Calculated properties

| compound | space group | system | method | remark | result |
|---|---|---|---|---|---|
| MgB$_{2}$S$_{4}$ | I4/m, No. 87 | - | SevenNet-l3i5 (machine-learned potential) | - | lowest optical phonon at the zone centre (negative if imaginary) 70.85 cm⁻¹ |
| manganese chloride (MnCl$_{2}$) | P2$_{1}$, No. 4 | on the lattice of CrCl2 | PBEsol+DMFT | - | largest lasting moment of a d shell in the paramagnet 4.873 μB; largest instantaneous moment of a d shell 4.886 μB |
| PSF$_{3}$ | Pmn2$_{1}$, No. 31 | - | HSE06+BSE | - | binding energy of the lowest direct exciton 2.550 eV; energy of the lowest bright exciton 3.750 eV; refractive index at 589 nm with excitons 1.594 |
| intermetallic MnAu$_{3}$Ga | P2$_{1}$/m, No. 11 | - | PBEsol | - | density of states within about 0.2 eV of the Fermi level 0.308 states/eV per atom; spin polarisation near the Fermi level -3.93 %; largest spin moment on one atom 3.885 μB |
| intermetallic CoNiCu$_{3}$ | Imm2, No. 44 | - | SevenNet-0 (machine-learned potential) | - | volume 11 Å³ per atom |
| PN2Cl5 | P1 | at 1.5 GPa | rev-vdW-DF2 | - | volume 22 Å³ per atom |
| Ta$_{3}$Nb$_{2}$CN$_{4}$ | P3m1, No. 156 | - | PBEsol | - | volume 11 Å³ per atom |
| Ba$_{2}$Si$_{3}$O$_{8}$ | P2$_{1}$, No. 4 | - | r2SCAN+D3(BJ)-ATM | - | mean electron effective mass 0.47 electron masses |
| CdBH5 | C2/c | -1.5% biaxial strain in the (001) plane | GLLB-SC | - | mean electron effective mass 0.64 electron masses |
| rhodium silicide (Rh$_{7}$Si) | Fm-3m, No. 225 | - | N12 | - | density of states within about 0.2 eV of the Fermi level 0.992 states/eV per atom; shear modulus (Hill average) 135.8 GPa; Young's modulus (Hill average) 348.4 GPa; elastic constant C11 393.7 GPa; elastic constant C12 205.3 GPa; elastic constant C44 173.4 GPa |
| tantalum tungsten hafnium carbide (TaWHf$_{2}$C$_{4}$) | C2/m, No. 12 | - | vdW-DF3-opt1 | - | density of states within about 0.2 eV of the Fermi level 0.310 states/eV per atom |
| intermetallic Sc$_{5}$Fe$_{4}$Cu | P4/mmm, No. 123 | - | HSE06 | doubtful: the cell isn't fully relaxed | volume 18 Å³ per atom |
| mercury magnesium telluride (Hg$_{2}$MgTe$_{3}$) | I4/mmm, No. 139 | - | HSEsol | - | theoretical band gap 0.0 eV |
| intermetallic HfSc$_{2}$Zn$_{3}$ | P4/mmm, No. 123 | - | r²SCAN | - | elastic constant C33 126.1 GPa; elastic constant C44 80.77 GPa; Poisson's ratio (Hill average) 0.279; longitudinal speed of sound in a polycrystal 4.755 km/s; transverse speed of sound in a polycrystal 2.634 km/s; elastic Debye temperature 332.4 K |
| intermetallic TiFe$_{2}$Sn | P4/mmm, No. 123 | on the lattice of TiFe2Al | BEEF-vdW | - | largest spin moment on one atom 0.000 μB |
| intermetallic PtCuGaZn | F-43m, No. 216 | on the lattice of PtCuGaAl | WC | - | theoretical band gap 0.0 eV |
| Mn4Co3Pd | P4/mmm | - | r²SCAN | - | lowest optical phonon at the zone centre (negative if imaginary) 99.32 cm⁻¹ |
| intermetallic Ni$_{2}$CoPb | F-43m, No. 216 | on the lattice of Ni2CoSn | AM05 | - | density of states within about 0.2 eV of the Fermi level 1.150 states/eV per atom; mean Fermi velocity 2.162 10⁵ m/s; largest spin moment on one atom 0.002 μB |
| rhombohedral KNbO$_{3}$ | - | - | B3PW91 | - | theoretical smallest direct gap 4.675 eV |
| intermetallic RhNiPd$_{4}$ | Amm2, No. 38 | - | PET-OMat-S (machine-learned potential) | - | formation energy 0.1 eV per atom |
| Cd2Y4Au4ZnAgIn6 | Imm2 | - | HSE06 | - | theoretical band gap 0.0 eV |
| hafnium zirconium titanium telluride (HfZr$_{2}$TiTe$_{8}$) | P2/m, No. 10 | - | rVV10 | - | lowest optical phonon at the zone centre (negative if imaginary) 24.41 cm⁻¹ |
| Cl | Cmce, No. 64 | at 3 GPa | rev-vdW-DF2 | doubtful | hole mass (harmonic mean over directions) 2.931 m_e |
| Pb$_{2}$Zn$_{2}$S$_{3}$Te | Amm2, No. 38 | on the lattice of Pb2Cd2S3Te | AM05 | - | mean electron effective mass 0.59 electron masses |
| lanthanum molybdenum oxide (LaMoO$_{4}$) | C2/c, No. 15 | - | r²SCAN | - | lattice constant a 7.200 Å; lattice constant b 11.55 Å; lattice constant c 5.153 Å; density 6.025 g/cm³; mean distance to the nearest neighbour 1.961 Å; β of the conventional cell 129.8 ° |
| nickel silicide (NiSi$_{2}$) | Fm-3m, No. 225 | -1.5% biaxial strain in the (001) plane | WC | - | density of states within about 0.2 eV of the Fermi level 0.293 states/eV per atom; mean Fermi velocity 6.641 10⁵ m/s; mean in-plane stress, positive in tension -2.060 GPa |
| intermetallic PdAg$_{2}$Sn$_{4}$ | C2/m, No. 12 | - | r²SCAN | - | formation energy -0.1 eV per atom |
| strontium tin titanium oxide (SrSnTi$_{2}$O$_{6}$) | R3, No. 146 | - | PBEsol | - | volume 14 Å³ per atom |
| Ag4SiGeS6 | Cm | - | LDA | - | mean electron effective mass 0.18 electron masses |
| EuRh2 | Fd-3m | -3.6% biaxial strain in the (001) plane, other dimensions held | WC | - | density of states within about 0.2 eV of the Fermi level 2.354 states/eV per atom; spin polarisation near the Fermi level 76.28 %; largest spin moment on one atom 6.530 μB |
| mercury zinc sulfide (HgZn$_{3}$S$_{4}$) | P3m1, No. 156 | +2% biaxial strain in the (0001) plane, other dimensions held | HSE06 | - | mean electron effective mass 0.17 electron masses |
| Cd4SSe2Te | P4/mmm | - | r²SCAN | - | density 6.710 g/cm³; mean distance to the nearest neighbour 2.744 Å; lattice constant a 4.073 Å; lattice constant c 11.45 Å; mean distance from the Cd site to its 6 nearest neighbours 2.874 Å |